DFT results

| crystal | space group | functional | result |
|---|---|---|---|
| Hg3ZnTe4 | I-42m, no. 121 | r2SCAN | crystallographic density Dx 7.29 g cm⁻³; energy relative to competing phases 5 meV atom⁻¹; cohesive energy 1.78 eV/atom |
| Zn3SeS2 | Cmc21 | r²SCAN+rVV10 | crystallographic density Dx 4.62 g cm⁻³; energy relative to competing phases 7 meV atom⁻¹; cohesive energy 3.24 eV/atom |
| Y3CoO6 | R-3 | r²SCAN+rVV10 | crystallographic density Dx 5.44 g cm⁻³; energy relative to competing phases 70 meV atom⁻¹; cohesive energy 6.72 eV/atom |
| In3AlSb4 | P-43m | r²SCAN+rVV10 | crystallographic density Dx 5.37 g cm⁻³; energy relative to competing phases 6 meV atom⁻¹; cohesive energy 3.06 eV/atom |
| Ti8Al4CN3 | P-3m1, no. 164 | r2SCAN | crystallographic density Dx 4.27 g cm⁻³; energy relative to competing phases 3 meV atom⁻¹; cohesive energy 5.77 eV/atom; DOS(EF) 0.45 per eV per atom |
| NaGdI4 | P2/c | r2SCAN | crystallographic density Dx 4.54 g cm⁻³; energy relative to competing phases 29 meV atom⁻¹; cohesive energy 3.24 eV/atom |
| Al5Sb3Te3 | Pmm2, no. 25 | r²SCAN+rVV10 | crystallographic density Dx 4.36 g cm⁻³; energy relative to competing phases 7 meV atom⁻¹; cohesive energy 3.51 eV/atom |
| Zr3NbC4 | R-3m, no. 166 | r2SCAN | crystallographic density Dx 6.85 g cm⁻³; energy relative to competing phases 7 meV atom⁻¹; cohesive energy 7.66 eV/atom; DOS(EF) 0.25 per eV per atom |
| Pb2HfTiO6 | I4mm, no. 107 | r2SCAN | crystallographic density Dx 9.15 g cm⁻³; energy relative to competing phases 26 meV atom⁻¹; cohesive energy 6.01 eV/atom |
| Hf6ON | R-3, no. 148 | r2SCAN | crystallographic density Dx 13.25 g cm⁻³; energy relative to competing phases 4 meV atom⁻¹; cohesive energy 6.98 eV/atom; DOS(EF) 0.36 per eV per atom |
| disodium tetratellurite (Na2Te4O9) | P-1, no. 2 | r²SCAN+rVV10 | crystallographic density Dx 5.17 g cm⁻³; energy relative to competing phases -9 meV atom⁻¹; cohesive energy 3.88 eV/atom |
| ZrOsP | P-62m | r2SCAN | crystallographic density Dx 11.27 g cm⁻³; energy relative to competing phases 27 meV atom⁻¹; cohesive energy 6.72 eV/atom; DOS(EF) 0.67 per eV per atom |